When Ta2Ba3O7 in I4/mmm is calculated with r2SCAN, the theoretical density is 8.15 g/cm³, the signed distance to the hull of all other phases (positive above) is 43 meV/atom, the cohesive energy (E_coh) is 6.56 eV/atom and the density of states at the Fermi level is 0.23 per eV per atom.

We ran r2SCAN+rVV10 on Mg4ZnSe5 in P21 and found that its theoretical density is 3.66 g/cm³, its signed distance to the hull of all other phases (positive above) is 24 meV/atom and its cohesive energy (E_coh) is 3.57 eV/atom.

When Co2GaAl in P4/mmm is calculated with r2SCAN, the theoretical density is 7.75 g/cm³, the signed distance to the hull of all other phases (positive above) is -1 meV/atom, the cohesive energy (E_coh) is 4.34 eV/atom and the density of states at the Fermi level is 0.29 per eV per atom.

When Sn4SbSe7 in Cm is calculated with r2SCAN+rVV10, the theoretical density is 5.90 g/cm³, the signed distance to the hull of all other phases (positive above) is 39 meV/atom, the cohesive energy (E_coh) is 3.35 eV/atom and the density of states at the Fermi level is 0.29 per eV per atom.

When Al2Te2Se in Imm2 is calculated with r2SCAN+rVV10, the theoretical density is 4.32 g/cm³, the signed distance to the hull of all other phases (positive above) is 23 meV/atom and the cohesive energy (E_coh) is 3.70 eV/atom.

We ran r2SCAN on Ni5Si in Cmmm and found that its theoretical density is 8.48 g/cm³, its signed distance to the hull of all other phases (positive above) is 28 meV/atom and its density of states at the Fermi level is 0.81 per eV per atom.

We ran r2SCAN on Ag2Sr3Li5 in P4/mbm and found that its theoretical density is 3.00 g/cm³, its signed distance to the hull of all other phases (positive above) is 19 meV/atom, its cohesive energy (E_coh) is 2.00 eV/atom and its density of states at the Fermi level is 0.53 per eV per atom.

When Rb2Ta3Br9 in C2/m is calculated with r2SCAN, the theoretical density is 5.31 g/cm³, the signed distance to the hull of all other phases (positive above) is -20 meV/atom and the cohesive energy (E_coh) is 4.00 eV/atom.

We ran r2SCAN on Ni15Co2Sc2 in P63/mmc and found that its theoretical density is 8.05 g/cm³, its signed distance to the hull of all other phases (positive above) is 43 meV/atom, its cohesive energy (E_coh) is 4.73 eV/atom and its density of states at the Fermi level is 1.03 per eV per atom.

We ran r2SCAN+rVV10 on PrSbTe in P4/nmm and found that its theoretical density is 7.13 g/cm³, its signed distance to the hull of all other phases (positive above) is -99 meV/atom and its density of states at the Fermi level is 0.21 per eV per atom.

We ran r2SCAN+U on alpha-barium dichromate and found that its theoretical density is 3.66 g/cm³ and its signed distance to the hull of all other phases (positive above) is 10 meV/atom.

We ran r2SCAN on Cr2SiO5 in I41/amd and found that its theoretical density is 4.08 g/cm³, its signed distance to the hull of all other phases (positive above) is 7 meV/atom and its cohesive energy (E_coh) is 5.88 eV/atom.

We ran r2SCAN on AgZn2GaO4 in I-42m and found that its theoretical density is 6.12 g/cm³, its signed distance to the hull of all other phases (positive above) is 81 meV/atom and its cohesive energy (E_coh) is 3.92 eV/atom.

We ran r2SCAN on ilmenite-type lithium niobate in R-3 and found that its theoretical density is 4.41 g/cm³ and its cohesive energy (E_coh) is 6.07 eV/atom. In experiments on LiNbO3 (R3c), the density is 4.7 g/cm³ (single crystal, Li-deficient).

We ran r2SCAN on YHfN2 in R-3m and found that its theoretical density is 9.53 g/cm³, its signed distance to the hull of all other phases (positive above) is -16 meV/atom, its cohesive energy (E_coh) is 7.02 eV/atom and its density of states at the Fermi level is 0.21 per eV per atom.

When Pt2In2O7 in Fd-3m is calculated with r2SCAN, the theoretical density is 9.74 g/cm³, the signed distance to the hull of all other phases (positive above) is -113 meV/atom and the cohesive energy (E_coh) is 4.57 eV/atom.

We ran r2SCAN on NiZrHfP in P21/m and found that its theoretical density is 9.09 g/cm³, its signed distance to the hull of all other phases (positive above) is -12 meV/atom and its density of states at the Fermi level is 0.45 per eV per atom.

When Cu2HgGeSeS3 in Cm is calculated with r2SCAN, the theoretical density is 5.78 g/cm³, the signed distance to the hull of all other phases (positive above) is 24 meV/atom and the cohesive energy (E_coh) is 3.30 eV/atom.

When MgFeTiP3O12 in R3c is calculated with r2SCAN+U, the theoretical density is 3.17 g/cm³ and the signed distance to the hull of all other phases (positive above) is 3 meV/atom.

When cesium silver bismuth chloride double perovskite in Fm-3m is calculated with r2SCAN+rVV10, the theoretical density is 4.29 g/cm³, the signed distance to the hull of all other phases (positive above) is -16 meV/atom and the cohesive energy (E_coh) is 3.16 eV/atom.

We ran r2SCAN on AlZr4Ge in I422 and found that its theoretical density is 6.28 g/cm³, its signed distance to the hull of all other phases (positive above) is 3 meV/atom, its cohesive energy (E_coh) is 5.64 eV/atom and its density of states at the Fermi level is 0.75 per eV per atom.

We ran r2SCAN on GaZn2CuTe4 in I-42m and found that its theoretical density is 5.75 g/cm³, its signed distance to the hull of all other phases (positive above) is 5 meV/atom and its cohesive energy (E_coh) is 2.80 eV/atom.

When Ni2Y3Ge3 in Cmcm is calculated with r2SCAN, the theoretical density is 6.58 g/cm³, the signed distance to the hull of all other phases (positive above) is -8 meV/atom, the cohesive energy (E_coh) is 5.04 eV/atom and the density of states at the Fermi level is 0.30 per eV per atom.

When HfY2O5 in Pnma is calculated with r2SCAN, the theoretical density is 7.75 g/cm³, the signed distance to the hull of all other phases (positive above) is 31 meV/atom and the cohesive energy (E_coh) is 7.44 eV/atom.